Mg$_4$STe$_3$ in R3m, no. 160 was studied in DFT (PBEsol), where its bulk modulus equals 40 GPa.
Ru$_7$Pt in P-6m2, no. 187 was studied in GFN1-xTB (tight binding), where its bulk modulus equals 185 GPa.
Within PET-OMAD-S (machine-learned potential), Cu$_2$Ga$_4$AsPSe$_4$ in C222, no. 21 is found to have a bulk modulus of 69 GPa.
SbB$_3$N$_2$P$_2$ in P3m1, no. 156 was studied in MACE-MPA-0 (machine-learned potential) (remark: doubtful: it relaxed to a cell whose proportions differ from the given one's by over 8%), where its bulk modulus equals 75 GPa.
LiIrNiGa in F-43m, no. 216 (on the lattice of MgIrNiGa) was studied in PET-OMat-S (machine-learned potential), where its bulk modulus equals 92 GPa.
Within PET-OMAD-S (machine-learned potential), Nb$_3$Mo$_3$PbGe in R3, no. 146 is found to have a bulk modulus of 187 GPa.
Cu$_2$GaAlO$_4$ in P-3m1, no. 164 was studied in DFT (PBEsol), where its bulk modulus equals 174 GPa.
Co$_3$Ag$_3$Cu in Cm, no. 8 was studied in MACE-MPA-0 (machine-learned potential), where its bulk modulus equals 121 GPa.
Within SevenNet-l3i5 (machine-learned potential), TiMoCo$_8$Al$_2$ in P3m1, no. 156 is found to have a bulk modulus of 189 GPa.
LuZrN$_2$ in P4/mmm, no. 123 was studied in DFT (r2SCAN), where its bulk modulus equals 227 GPa.
NiPbCl$_6$ in R-3, no. 148 was studied in DFT (r2SCAN), where its bulk modulus equals 29 GPa.
Y$_2$Pt$_4$CdGa in P-3m1, no. 164 was studied in PET-OMat-S (machine-learned potential), where its bulk modulus equals 119 GPa.
MoPtCo in Cmmm was studied in DFT (PBEsol), where its bulk modulus equals 286 GPa.
VCu in Pm-3m, no. 221 was studied in hybrid DFT (HSE06) (remark: doubtful: the cell is unstable against strain in DFT), where its bulk modulus equals 175 GPa.
Within PET-OMat-S (machine-learned potential), Pd$_4$Cu$_3$Sn$_2$ in C2/m, no. 12 is found to have a bulk modulus of 139 GPa.
Within MACE-MPA-0 (machine-learned potential), In$_2$SiO$_5$ in Pnma, no. 62 is found to have a bulk modulus of 115 GPa.